Computed values

## zinc-blende CdTe, vacancy-F pair (Vac_Cd–F_Te), charge +1, Cs symmetry
HSE06 at r2SCAN's lattice results
remark: the structure may be metastable in r2SCAN
F–Cd separation averaged over 2 neighbours of the defect's fluorine atom (64-site supercell, single-k-point sampling): 2.196 Å